r2SCAN predicts that rhombohedral Ca21HgSn6Te28 (#148) has a total magnetic moment per atom of 0.00 μ_B/atom.
r2SCAN predicts that Co7OsPt24 (Pm-3m) (remark: the magnetic order is undecided) has a total magnetic moment per atom of 0.51 μ_B/atom.
r2SCAN gives monoclinic Nb4MoO13 (#6) a total magnetic moment per atom of 0.00 μ_B/atom.
r2SCAN predicts that LiCo6Ni4 (P-3m1) (remark: the magnetic order is undecided) has a total magnetic moment per atom of 1.19 μ_B/atom.